VCu3O3Te [R3m, rhombohedral] was studied in HSE06, where its mass density equals 4.821 g/cm³, its nearest-neighbor distance averaged over all atoms equals 1.937 Å, its lattice constant a equals 7.926 Å, its length of lattice vector c equals 7.924 Å and its mean distance d_avg of the 4 nearest atoms from the O site equals 2.047 Å.

Ta6CN5 [R32, rhombohedral] was studied in PET-OMat-S (machine-learned potential) (remark: without LO-TO splitting), where its highest Γ-point phonon frequency equals 689 cm-1.